Calculated properties

r2SCAN predicts that NaIrSe2 (space group P-3m1) has a r2SCAN high-frequency relative permittivity of 10.10. r2SCAN gives ordered Ga2SiAsTe0.5Se1.5 (space group P3m1) a r2SCAN high-frequency relative permittivity of 8.55. r2SCAN gives NaLuO2 (space group R-3m) a r2SCAN high-frequency relative permittivity of 3.42. r2SCAN gives Si17C18 (space group R3) a r2SCAN high-frequency relative permittivity of 6.66. r2SCAN gives LiAlO2 (space group I-42d) a r2SCAN high-frequency relative permittivity of 2.68. r2SCAN predicts that Li3Zr2TiRh3Sn2Ge (space group I-4m2) has a r2SCAN high-frequency relative permittivity of 17.70. r2SCAN gives Rb3Ca2VMo2O12 (space group C2/c) a r2SCAN high-frequency relative permittivity of 2.92. r2SCAN predicts that CsRbInSb2 (space group Pnma) has a r2SCAN high-frequency relative permittivity of 7.19. r2SCAN predicts that antifluorite Li2Te (space group Fm-3m) has a r2SCAN high-frequency relative permittivity of 4.56. r2SCAN gives orthorhombic LaScO3 a r2SCAN high-frequency relative permittivity of 4.63. In the lab, GaN (hexagonal, P63mc) shows an electronic permittivity of 5.35 (298 K). r2SCAN gives 4H-GaN (space group P63mc) a r2SCAN high-frequency relative permittivity of 5.49. r2SCAN gives Nb2MoO8 (space group P2_1/c) a r2SCAN high-frequency relative permittivity of 7.47. r2SCAN gives Zn2InPSe2 (space group Imm2) a r2SCAN high-frequency relative permittivity of 7.60. r2SCAN predicts that RbY2BiAl2Ti2O12 (space group Cm) has a r2SCAN high-frequency relative permittivity of 5.03. r2SCAN predicts that K3TaNb2(BO3)6 (space group P-1) has a r2SCAN high-frequency relative permittivity of 3.33. r2SCAN gives RbNaMgBr3Cl (space group Pmc2_1) a r2SCAN high-frequency relative permittivity of 2.83.